DFT results

Within PET-OMat-S (machine-learned potential), Ni2In3Au5Ag2 (Imm2) (remark: doubtful: the cell and its end members may not have kept one structure) is found to have an E_mix (ref. NiAu4Ag and NiIn4Ag, both P4/mmm) of -93.57 meV/atom. NiIn3AuAg (I4/mmm) was studied in optPBE-vdW (remark: doubtful: it includes the strain energy of another functional's geometry), where its E_mix (ref. NiAu4Ag and NiIn4Ag, both P4/mmm) equals -14.52 meV/atom.